Simulation summary

DFT-PBE gives ScGaO3 (R3c, #161) a lowest zone-centre optic mode frequency (negative when imaginary) of 158.6 cm-1. rev-vdW-DF2 gives SnSiC2 (P-6m2) (on the lattice of GeSiC2) a lowest zone-centre optic mode frequency (negative when imaginary) of -375.4 cm-1. PET-OMat-S (machine-learned potential) predicts that GeSi3C3Sn (P3m1, #156) has a lowest zone-centre optic mode frequency (negative when imaginary) of 83.92 cm-1. PET-MAD-S 1.6 (machine-learned potential) gives LiBeSb (P63/mmc) a lowest zone-centre optic mode frequency (negative when imaginary) of 47.27 cm-1. DFT-PBE gives a freestanding sheet of TaS2 (both in-plane lattice constants changed by -1.6%) a lowest zone-centre optic mode frequency (negative when imaginary) of 224.6 cm-1. SevenNet-0 (machine-learned potential) predicts that InAlTe3 (P63/mmc) has a lowest zone-centre optic mode frequency (negative when imaginary) of -31.70 cm-1. rev-vdW-DF2 gives ordered Sn0.5Ge0.5O (P4/nmm, #129) (ε_biax = +4.5% in the (001) plane, all other strains zero) a lowest zone-centre optic mode frequency (negative when imaginary) of -163.2 cm-1. DFT (LDA) gives wurtzite InAs ((0001) in-plane biaxial strain of -3%) a lowest zone-centre optic mode frequency (negative when imaginary) of 36.32 cm-1. PET-OMAD-S (machine-learned potential) gives Ge3Si3N8 (R3) a lowest zone-centre optic mode frequency (negative when imaginary) of 166.6 cm-1. MACE-MPA-0 (machine-learned potential) gives ordered MgSe0.25Te0.75 (P-4m2, #115) ((100) in-plane biaxial strain of +1.5%) a lowest zone-centre optic mode frequency (negative when imaginary) of 43.42 cm-1. DFT-PBE gives alpha′-Ag3In (Pm-3m, #221) a lowest zone-centre optic mode frequency (negative when imaginary) of 85.01 cm-1. PET-OMat-S (machine-learned potential) gives CoCuAl (I4mm, #107) a lowest zone-centre optic mode frequency (negative when imaginary) of 196.9 cm-1. GFN1-xTB (tight binding) gives PbGeSi14 (P-42m, #111) a lowest zone-centre optic mode frequency (negative when imaginary) of 54.29 cm-1. PET-OMat-S (machine-learned potential) gives a sheet of BiSbSeTe2 (+1% biaxial strain in its plane) a lowest zone-centre optic mode frequency (negative when imaginary) of 39.02 cm-1. PW91 gives CuAu-I-type GaSb0.5As0.5 (ε_biax = +2.25% in the (100) plane, all other strains zero) a lowest zone-centre optic mode frequency (negative when imaginary) of 68.38 cm-1. DFT-PBEsol predicts that Al7PAs6 (R3, #146) has a lowest zone-centre optic mode frequency (negative when imaginary) of 98.38 cm-1. PET-OMat-S (machine-learned potential) gives LaIn3 (Pm-3m, #221) (with the lattice vectors of LuIn3) a lowest zone-centre optic mode frequency (negative when imaginary) of 91.27 cm-1. MACE-MPA-0+D3(BJ) (machine-learned potential) predicts that InF3 (Pm-3m) (-1% biaxial strain in the (110) plane) has a lowest zone-centre optic mode frequency (negative when imaginary) of 100.3 cm-1. PET-OMat-S+D3(BJ) (machine-learned potential) gives InTe (P63/mmc, #194) a lowest zone-centre optic mode frequency (negative when imaginary) of 16.99 cm-1. PET-OMat-S (machine-learned potential) gives ordered PdCoGe0.5Si1.5 (Pm, #6) a lowest zone-centre optic mode frequency (negative when imaginary) of 109.7 cm-1. DFT (LDA) predicts that TiSi (Cmmm, #65) has a lowest zone-centre optic mode frequency (negative when imaginary) of 147.0 cm-1. DFT (LDA) gives ordered InP0.25Sb0.75 (P-4m2, #115) a lowest zone-centre optic mode frequency (negative when imaginary) of 35.25 cm-1. PBE+D3 gives ZnTe (P6222, #180) (remark: doubtful: the result may have an error that comes from the set-up or the analysis) a lowest zone-centre optic mode frequency (negative when imaginary) of 74.77 cm-1. DFT-PBEsol predicts that Zn2SSe (R3m) has a lowest zone-centre optic mode frequency (negative when imaginary) of 60.85 cm-1.